decomposition of adsorbed Mo(C6H6)(CO)3 to adsorbed Mo(CO)3 and adsorbed C6H6 on Mo(110) with 11.4 preadsorbed H atoms per nm², 1.75 nm² surface supercell
functional: harmonic transition-state theory on r²SCAN+rVV10//rev-vdW-DF2
remark: the same calculation in rev-vdW-DF2 missed its lab check on clean surfaces' barriers; the surface itself rearranges; only an estimate, as no saddle converged; may be too fast, as any rise to the separated fragments isn't counted
log10 of the forward rate constant in s⁻¹ (200 °C): -34.8
log10 of the forward rate constant in s⁻¹ (300 °C): -26.3
log10 of the forward rate constant in s⁻¹ (400 °C): -20.4
log10 of the reaction probability per collision from the gas (300 °C, if the layer doesn't block it): -2.2

CH3OH(ads) → CH3O(ads) + H(ads) on Ir(111) at an O precoverage of 9.7 nm⁻², 1.03 nm² surface supercell
functional: RPBE//rev-vdW-DF2
remark: the layer rearranges into a higher form than its reference, and a lower one may exist; the barrier may be too high, as the path starts above the reactants' lowest state; the search may have missed a lower arrangement of the layer; the reactant is unbound in this method, so this means little
activation barrier from the adsorbed reactant: 1.45 eV

sphalerite zinc selenide, N atom occupying a Se lattice site (N_Se), q = -1, defect density 1×10²⁰ cm⁻³, without phonon-carrier scattering
functional: HSE06 (partly with r²SCAN force constants) + T-matrix and Boltzmann transport
remark: the same calculation in r2SCAN missed its lab check on dopants that give free carriers; the defect's scattering is probably a little low
lattice thermal conductivity at 300 K (with only the defect's force-constant change): 14.2 W/(m K)

sapphire (alumina), Si atom occupying an Al lattice site (Si_Al), net magnetization 1 μB (q = 0), 0 μB (q = -1), metastable geometry for q = -1
functional: hybrid DFT (HSE06)
remark: one charge is never the lowest (negative U); such values missed their lab check
emission width at 0 K (hole capture at charge -1): 0.86 eV

Ge(100)-(2×1), with one F on each dimer atom, etch step (*Ge)2GeF2 + Br(g) → (*Ge)GeBrF2 + *Ge• (Br• breaking the Ge-Ge back bond; once the site has reacted with 1 F2), 1.28 nm² cell
functional: HSE06-D3(BJ)//r²SCAN+rVV10
remark: not checked against measurements; without the halogen atom's spin-orbit coupling
reaction energy (from the separated reactants to the product, at the best site found): -1.20 eV

adsorbate-free Co (0001) facet, surface Co atom (bonded to 9 Co, and to Br of the adsorbate; 0.1 Å above the adsorbate-free surface's top heavy atom; one of 6 alike) beside reacted Br2 (split into 2 × Br (on Co)), surface coverage 1.19 nm⁻²
functional: r²SCAN on r²SCAN+rVV10 geometries
remark: other products may be lower
Bader charge of Co (ground state): 0.09 e
Bader charge of Co (with the core hole, counting its charge): -0.03 e
local spin moment of Co (ground state): 1.83 μB
local spin moment of Co (with the core hole): 0.52 μB

homogeneous gas-phase silylation step Mo(CH2CHCH2)4 + Si2H6 → Mo(CH2CHCH2)3(SiH3) + SiH3CH2CHCH2
functional: PW6B95-D3(BJ)//ωB97X-D3(BJ)
remark: not checked against measurements
reaction enthalpy at 298 K: 11.8 kJ/mol

CoSi2, (597) surface, fluorite structure, unreconstructed, terrace ending in a whole Si-Co-Si layer, vicinal to (111), second lowest-energy edge termination in PBEsol at midway chemical potentials, whose least coordinated atom is Si with 5 neighbours, stoichiometric
functional: RPBE on rescaled PBEsol geometries
remark: not checked against measurements
work function: 4.79 eV

tungsten-doped α-Ga2O3 (R-3c), 6.25% Ga-site substitution, 2.6×10²¹ cm⁻³, periodically repeated neutral dopants, lattice constants fixed at the undoped r2SCAN values, no SOC
functional: TASK on r²SCAN geometries
remark: not checked against measurements
mean energy of the minority-spin W d level in the conduction band (above the valence band edge): 7.24 eV
bottom of the minority-spin W d level in the conduction band (above the valence band edge): 6.93 eV
top of the minority-spin W d level in the conduction band (above the valence band edge): 7.56 eV
filling of the minority-spin W d level in the conduction band: 0.0 %
share on W of the minority-spin W d level in the conduction band: 68 %

single Zn adatom on monolayer MoTe2
functional: rev-vdW-DF2
remark: the same calculation in r2SCAN+rVV10 missed its lab check on metal adatoms
adsorption energy from the free atom (negative if bound): -0.159 eV

amorphous Ga-Zn-O with Ga:Zn = 2:1, Zn atom (neighbours O at 1.93, 1.97 and 2.05 Å; H at 1.63 Å; nearest metal Ga at 2.71 Å; 1.63 Å from the defect) at interstitial H (charge -1; as H on metal; nearest metals Zn at 1.6 Å, Ga at 1.9 Å, Ga at 2.9 Å, Ga at 2.9 Å and Ga at 3.0 Å)
functional: DFT (r2SCAN)
remark: such values missed their lab check; a learned potential made the glass; usually not the lowest form at this charge
quadrupole coupling C_Q of ⁶⁷Zn: 25.6 MHz
field-gradient asymmetry η: 0.80

clean hexagonal La2O3(0001), C atom (in C5H7O2; bonded to H and 2 C) of reacted acetylacetone (enol) (split into C5H7O2 (on La) and H (on O)), surface coverage 0.83 nm⁻²
functional: HSE06 ΔSCF on r²SCAN+rVV10 geometries
remark: its lab check passed, but had no case like this; other products may be lower; a little less sure, as it converged slowly
core-level C 1s binding energy (from the vacuum level of the adsorbate-free surface, calibrated to one measured line): 289.08 eV

a single Bi adatom on bare tetragonal W2N(001), of the β-Mo2N type
functional: RPBE
remark: the same calculation in r2SCAN+rVV10 missed its lab check on barriers; the surface is metastable, as it has a lower form
hopping diffusion barrier in the easiest direction: 1.436 eV

monoclinic zirconia [P2_1/c, #14], Nb–Sr complex (Nb_Zr–Sr_Zr), defect charge 0, electron spin 1/2, point symmetry ~C1
functional: DD-PBE0 on HSE06 geometries
remark: this charge is never the stable one
net spin on all the Nb atoms: 0.00 electrons
net spin on all the O atoms: 1.01 electrons
net spin on all the Sr atoms: 0.02 electrons
net spin on all the Zr atoms: -0.03 electrons

aminated monoclinic HfO2(001) (bridging NH2: 3.8 nm⁻², bridging OH: 3.8 nm⁻²), F atom (in F5W; bonded to W; accepting an H bond from N, accepting an H bond from O; one of 4 alike) of reacted WF6 (split into F5H2NW (with NH2 from the slab, on Hf and O) and F (on Hf)), surface coverage 0.95 nm⁻²
functional: r²SCAN ΔSCF on r²SCAN+rVV10 geometries
remark: not checked against measurements; the surface is metastable, as it has a lower form; other products may be lower
core-level F 1s binding-energy shift (relative to F bonded to W in gaseous WF6): -3.63 eV
initial-state part of the F 1s shift (relative to F bonded to W in gaseous WF6): -2.35 eV
final-state (screening) part of the F 1s shift (relative to F bonded to W in gaseous WF6): -1.28 eV

atomic oxygen incorporated interstitially just below the (0001)-oriented Ti surface, O areal density 1.9 nm⁻², energetically preferred site in the top 2.15 Å of the solid
functional: r²SCAN+rVV10 on rescaled rev-vdW-DF2 geometries
remark: the same calculation in rev-vdW-DF2 missed its lab check on pure metals; magnetic, but relaxed without spin
absorption energy (O taken from gaseous H2O minus H2, negative if exothermic): -3.21 eV
energy relative to O on the surface: 0.80 eV

SiH2CH3/C54-TiSi2(111) (Si-terminated, Si precoverage 8.8 nm⁻²), 1.36 nm² surface supercell
functional: rev-vdW-DF2
remark: this method missed its lab check on clean surfaces
formation energy (against CH4(g), SiH4(g) and H2(g)): -0.45 eV
change in adsorption energy from the clean surface (positive if weaker): -0.16 eV

amorphous Ga-Zn-O with Ga:Zn = 5:1, Ga atom (bonded to 4 O; 2.54 Å from the defect) at two interstitial H from a split H2 (charge 0; as one H on metal and a hydroxyl; the metals nearest to either H are Ga at 1.6 Å, Ga at 2.4 Å, Ga at 2.5 Å, Zn at 2.8 Å and Ga at 3.0 Å)
functional: DFT (r2SCAN)
remark: such values missed their lab check; a learned potential made the glass
quadrupole coupling C_Q of ⁷¹Ga: 19.3 MHz
field-gradient asymmetry η: 0.31

the reaction Si2H6* + Cl* → SiH3SiH2* + HCl* on Si-terminated NbSi2(10-12) precovered with 9.1 Cl per nm², 1.53 nm² cell
functional: harmonic transition-state theory on rev-vdW-DF2
remark: this method missed its lab check on clean surfaces' barriers; the surface itself rearranges; the layer rearranges into a lower form than its reference; the layer rearranges into a higher form than its reference, and a lower one may exist; an adsorbed state may be short-lived; the layer has a lower arrangement that the search missed; the barrier may be too high, as the path starts above the reactants' lowest state; the search may have missed a lower arrangement of the layer; may include a further rebuilding of the surface
log10 of the backward rate constant in s⁻¹ (300 °C, per site at unit coverages): 2.1

Ti5Si3(0001) slab with one Pt atom substituted at the Ti site 5.1 Å below its Si/Ti-terminated surface
functional: r²SCAN+rVV10 on rescaled rev-vdW-DF2 geometries
remark: the same calculation in rev-vdW-DF2 missed its lab check on pure metals; the slab may have a lower magnetic state
substitution energy (Pt taken from solid Pt, Ti returned to solid Ti): 0.44 eV

a-In–Ga–Zn–O with cation ratio In:Ga:Zn = 5:1:6, In atom (bonded to 5 O; 3.97 Å from the defect) at interstitial H (charge +1; as a hydroxyl; nearest metals Zn at 2.4 Å, In at 2.5 Å, In at 2.6 Å, In at 2.7 Å and In at 3.0 Å)
functional: DFT (r2SCAN)
remark: such values missed their lab check, which had only other elements; a learned potential made the glass; the structure isn't a minimum in HSE06; the sign means little, as η is near 1
quadrupole coupling C_Q of ¹¹⁵In: 145 MHz
field-gradient asymmetry η: 0.92

a-In–Ga–Zn–O with cation ratio In:Ga:Zn = 5:1:3, Zn atom (bonded to 4 O at 1.96 to 2.08 Å), pristine, quenched model 5
functional: LAK on r²SCAN geometries
remark: such values missed their lab check; a learned potential made the glass
quadrupole coupling C_Q of ⁶⁷Zn: -9.1 MHz

an intermediate of the gas-phase ligand exchange Pt(CH3)2(cod) + GeH4 → PtH(CH3)(cod) + GeH3CH3, singlet, whose only reacting bonds are the old Pt-C and the new Pt-H; cod: 1,5-cyclooctadiene
functional: PBE0-D3(BJ)//ωB97X-D3(BJ)
remark: not checked against measurements
enthalpy at 298 K relative to the separated reactants: 13.1 kJ/mol

bare RuAl(110), ordered monolayer of the amine C12H27N (R-NH2 → RNH2*, R = dodecyl), 3.19 molecules per nm², 2 per cell
functional: r²SCAN+rVV10 on rev-vdW-DF2 geometries
remark: not checked against measurements; r2SCAN+rVV10's magnetism here may be an artefact
reaction energy per molecule (from the uncoated surface and the gas, negative if favourable): -2.15 eV
work function of the uncoated surface: 4.82 eV